DFT results

Crystal	Space group	Case	Method	Remark	Result
ZnTa2O6	P42/mnm, No. 136	valence-band holes	r2SCAN+SOC	-	maximum PF/τ at 300 K 6.6 ×10¹⁰ W/(m K² s); maximum PF/τ at 600 K 21 ×10¹⁰ W/(m K² s); maximum PF/τ at 900 K 32 ×10¹⁰ W/(m K² s)
Sc5Ge3	P63/mcm, No. 193	temperature: 600 K	r2SCAN	metallic, and in good metals electrons carry most of the heat; by r2SCAN, their part is 8.5 W/(m K) at 300 K; the lattice part leaves out scattering by electrons, so may be too high	phononic part of the thermal conductivity for heat flow along the crystallographic a axis 3.5 W/(m K); κph ∥ b 3.5 W/(m K); lattice part of the thermal conductivity along c 3.3 W/(m K)
Sr6InCr(BO3)6	R-3, No. 148	-	r2SCAN+U	-	computed direct band gap 3.90 eV
Se2S	C2	at 600 K	r2SCAN+rVV10	-	median free path ℓ of the phonons that carry heat 4.8 nm; median velocity of the phonons responsible for heat conduction 1.9 km s⁻¹; median relaxation time of heat-carrying phonons 2.2 ps
La2YScO6	P21/c	holes	r2SCAN+SOC	-	thermopower at 300 K for a doping level of 1e+18 cm⁻³ 728 uV/K; thermopower at 300 K for a doping level of 1e+19 cm⁻³ 529 uV/K; thermopower at 300 K for a doping level of 1e+20 cm⁻³ 333 uV/K; thermopower at 300 K for a doping level of 1e+21 cm⁻³ 152 uV/K
ordered BaAgAs0.5P0.5	P-6m2, No. 187	temperature: 600 K	r2SCAN+rVV10	-	κ_lat 1.5 W/(m K); kL (no isotope scattering) 1.5 W/(m K); polycrystalline lattice thermal conductivity (100 nm grain size) 1.2 W/(m K); phonon thermal diffusivity 0.95 mm²/s; CV per unit volume 1.55 MJ/(m³ K); heat-capacity-weighted anharmonic linewidth-to-frequency ratio in percent 3.7
ordered Hf0.25Zr0.75O2	P1, No. 1	temperature: 300 K	r2SCAN	-	frequency at 50% cumulative lattice thermal conductivity 70 1/cm; frequency at 90% cumulative lattice thermal conductivity 271 1/cm
Ba3Pt2ZrO9	P63/mmc, No. 194	temperature: 600 K	r2SCAN	-	median free path ℓ of the phonons that carry heat 6.9 nm; median velocity of the phonons responsible for heat conduction 2.6 km s⁻¹; median relaxation time of heat-carrying phonons 2.8 ps